Simulation summary

Within HSE06-D3(BJ) on r²SCAN+rVV10 geometries, a parallel bilayer of Bi2Se3 in AbCaB BcAbC stacking (site letters run upward through the stack, cations lowercase and anions uppercase) (remark: not checked against measurements; sensitive to the layer spacing, which this method didn't relax) is found to have an energy relative to AbCaB CaBcA stacking of 197.52 meV per unit cell. a parallel bilayer of Sb2Te3 with its upper layer shifted 5/12 of the cell's long diagonal from AbCaB BcAbC stacking (sites lettered from the bottom, anions in capitals, AbCaB CaBcA is at 1/3) was studied in r²SCAN+rVV10 (remark: not checked against measurements), where its energy relative to AbCaB CaBcA stacking equals 20.53 meV per unit cell and its interlayer spacing between the facing atomic planes equals 3.121 Å. Within rev-vdW-DF2, a parallel bilayer of Bi2SeTe2 in AbCaB AbCaB stacking (sites lettered from the bottom, anions in capitals) (remark: not checked against measurements; sensitive to the choice of valence shells) is found to have an energy relative to AbCaB CaBcA stacking of 33.32 meV per unit cell and an interlayer spacing between the facing atomic planes of 3.136 Å.